Computed values

Calculations on the isolated neutral Al–La diatomic system (lowest-energy state found, separate α and β spatial orbitals) with scalar-relativistic CCSD(T) (remark: unlike r2SCAN's) yield a N_α − N_β at R = 0.25 Å of 4, a N_α − N_β at R = 1.2 Å of 0.00 and a N_α − N_β at R = 2.4 Å of 0.00. With r2SCAN+rVV10, we obtain for polar orthorhombic ZrO₂ with Ge substituting for 6.25% of the cations ((001) growth plane, +1% biaxial strain, disorder represented by a single quasi-random Zr₃₀Ge₂O₆₄ supercell) a unit-cell volume per cation site of 34.32 Å^3, an average polar distortion amplitude per anion, measured from the fluorite positions of 0.218 Å and a mean in-plane stress (tensile positive) of 3.7 GPa. Calculations on the reaction [C2H3O2]* + HfI4 → I* + [C2H3O2]HfI3 at a full inhibitor layer of acetic acid (bound by AcOH + OH* → C2H3O2* + H2O; 3.4 per nm²) on amorphous SiO₂ surface bearing 4.1 OH groups per nm² (supercell area 1.45 nm², p_gas = 10 Pa) with transition-state theory on HSE06-D3(BJ)//r2SCAN+rVV10 (remark: not checked against measurements; one patch of a glass that a learned potential made; the slab has a lower form; with estimated vibrations) yield a base-10 logarithm of the per-site net rate in s⁻¹ at 150 °C, assuming no competing reactions of -12.2, a base-10 logarithm of the per-site net rate in s⁻¹ at 250 °C, assuming no competing reactions of -7.3 and a base-10 logarithm of the per-site net rate in s⁻¹ at 350 °C, assuming no competing reactions of -4.5. Calculations on a Ga atom (bonded to 4 O; to 5 O without the defect; 3.53 Å from the defect) at an O vacancy holding one H (charge -1; as H on metal; the missing O was bonded to 3 Ga; nearest metals Ga at 1.5 Å, Ga at 1.7 Å, Ga at 2.2 Å, Ga at 2.9 Å and Ga at 3.4 Å) in Ga₂O₃ in the amorphous phase with r²SCAN (remark: such values missed their lab check; a learned potential made the glass; metals trap two of the electrons, and in HSE06 such forms are almost never as stable as charge +1; includes a lasting rearrangement of the glass) yield a C_Q(⁷¹Ga) of -11.1 MHz and a η_Q of 0.64. With r2SCAN+rVV10//rev-vdW-DF2, we obtain for the reaction 2 RuAl(s) + Ru(dmbd)(CO)3(g) → Al2O3(s) + 3 Ru(s) + 13/2 C(s) + 5/2 CH4(g) (dmbd: 2,3-dimethylbutadiene) (remark: this method missed its lab check, putting depositions too far uphill) an electronic energy of reaction of -11.71 eV, a Δ_rG at 200 °C, p_i = 1 bar for every gas of -11.82 eV, a Δ_rG at 300 °C, p_i = 1 bar for every gas of -11.82 eV and a Δ_rG at 400 °C, p_i = 1 bar for every gas of -11.81 eV. Calculations on gaseous AlMe(SiMe3) (name: methyl(trimethylsilyl)aluminium) with CCSD(T)//ωB97X-D3(BJ) (remark: not checked against measurements) yield an ionisation energy (vertical) of 6.48 eV, an adiabatic IE of 5.71 eV, a vertical first electron affinity of 0.74 eV, an AEA of 1.18 eV and an anion VDE of 1.49 eV. With harmonic transition-state theory on optB88-vdW//rev-vdW-DF2, we obtain for the elementary step CH₂CCHCCH* + * → CH₂CCH* + CHC* on Al-terminated RuAl(100) (remark: the same calculation in rev-vdW-DF2 missed its lab check on barriers) a log10 of the forward rate coefficient in s⁻¹ at 200 °C of 1.6, a log10 of the forward rate coefficient in s⁻¹ at 300 °C of 3.7, a log10 of the forward rate coefficient in s⁻¹ at 400 °C of 5.2, a log10(k_rev/s⁻¹) at 300 °C, per site at unit coverages of 6.4 and a log10 of the probability of reaction per surface impingement from the gas at 300 °C of 0.0. Calculations on cyclo[C(CH₃)(SiCl₂)CHCHCHCH]* → cyclo[C(CH₃)(SiCl)CHCHCHCH]* + Cl* on Si-terminated PtSi(011) (b < a < c) with rev-vdW-DF2 (remark: not checked against measurements; the surface itself rearranges) yield a reaction energy with each species adsorbed separately of -0.07 eV.